Computed values

GaCrRuO6 in P42nm by HSE → calculated band gap 1.9 eV
LaNi3Pt2 in P6/mmm, No. 191 by r²SCAN → calculated band gap 0.0 eV
La3Ir4Ga2 in C2/m by r²SCAN → calculated band gap 0.0 eV
Cs6H5Br in C2/m by HSE → calculated band gap 3.8 eV
MgFe(CO3)2 in P-1 by GW (G0W0 from r²SCAN) → calculated band gap 4.4 eV
CaYRu2Si4 in Pm, No. 6 by r²SCAN → calculated band gap 0.0 eV
HgSiPH in P3m1, No. 156 by r²SCAN+rVV10 → calculated band gap 1.3 eV
Ge2OF5 in C2/m, No. 12 by HSE → calculated band gap 5.2 eV
Ba2RhIrGe2 in P-4m2, No. 115 by r²SCAN+rVV10 → calculated band gap 0.0 eV
C11H12Cl2N2S2 in Fdd2 by HSE → calculated band gap 3.8 eV
NaSrMnH6 in F-43m, No. 216 by r²SCAN → calculated band gap 0.8 eV
Ti4InGeC2 in P-6m2, No. 187 by r²SCAN → calculated band gap 0.0 eV